{"formula": "Fe3RhNi8", "sg": "C2/m, #12", "xc": "MACE-MPA-0 (machine-learned potential)", "volume [Å³ per atom]": 12}
{"formula": "Sr3Ca3As4Bi2", "sg": "P-62m, #189", "xc": "PBEsol", "volume [Å³ per atom]": 31}
{"formula": "Ru2MoCrN4", "sg": "P-6m2, #187", "xc": "HSE06", "volume [Å³ per atom]": 9}
{"formula": "Rh2Cu3", "sg": "R-3m, #166", "xc": "HSE06", "volume [Å³ per atom]": 13}
{"formula": "MoPd", "sg": "R-3m", "xc": "PET-OMAD-S (machine-learned potential)", "volume [Å³ per atom]": 15}
{"formula": "Tl2AgSb", "sg": "Amm2, #38", "xc": "PET-MAD-S 1.6 (machine-learned potential)", "volume [Å³ per atom]": 29}
{"formula": "calcium nitride chloride", "sg": "R-3m, #166", "xc": "PET-OMat-S (machine-learned potential)", "volume [Å³ per atom]": 19}
{"formula": "Cd6TiO8", "sg": "Fm-3m, #225", "case": "at 4 GPa", "xc": "HSE06", "volume [Å³ per atom]": 13}
{"formula": "PuCoC2", "sg": "Amm2", "case": "+2.25% biaxial strain in the (001) plane", "xc": "CHGNet 0.3.0 (machine-learned potential)", "volume [Å³ per atom]": 12}
{"formula": "Zn2GaAl", "sg": "C2/m", "xc": "r2SCAN", "volume [Å³ per atom]": 15}
{"formula": "HfNb2WC4", "sg": "R3m, #160", "xc": "HSE06", "volume [Å³ per atom]": 11}
{"formula": "yttrium sesquicarbide", "sg": "I-43d, #220", "case": "+1.6% uniaxial strain along [001]", "xc": "r2SCAN", "volume [Å³ per atom]": 14}
{"formula": "Pd6Ni", "sg": "C2/m, #12", "xc": "r2SCAN", "volume [Å³ per atom]": 14}
{"formula": "TiGa12", "sg": "Im-3", "xc": "BEEF-vdW", "volume [Å³ per atom]": 18}
{"formula": "NiWAs2", "sg": "P63/mmc", "xc": "mBEEF", "volume [Å³ per atom]": 15}
{"formula": "TaCoAg", "sg": "Cmcm", "xc": "EAM (force field)", "remark": "doubtful: it relaxed to a cell whose proportions differ from the given one's by over 8%", "volume [Å³ per atom]": 15}
{"formula": "PbCdSn4S6", "sg": "P2/m", "xc": "PBEsol", "volume [Å³ per atom]": 23}
{"formula": "YMoN3", "sg": "Ama2, #40", "xc": "WC", "volume [Å³ per atom]": 14}
{"formula": "MnRuIr4", "sg": "P2/m, #10", "xc": "r2SCAN", "remark": "doubtful", "volume [Å³ per atom]": 14}
{"formula": "TiAg2Al", "sg": "P4/mmm, #123", "xc": "MACE-MPA-0 (machine-learned potential)", "volume [Å³ per atom]": 17}
{"formula": "SnSiN2", "sg": "Ima2, #46", "xc": "PBEsol", "volume [Å³ per atom]": 13}
{"formula": "C7H5NS5", "sg": "P-1", "case": "-1% uniaxial strain along [100]", "xc": "r²SCAN+D3(BJ)", "volume [Å³ per atom]": 14}
{"formula": "Sc2W2BC2", "sg": "P1, #1", "case": "+0.8% biaxial strain in the (001) plane", "xc": "r2SCAN", "volume [Å³ per atom]": 14}
{"formula": "Pb2Cd6S7Se", "sg": "P3m1, #156", "xc": "r2SCAN", "volume [Å³ per atom]": 28}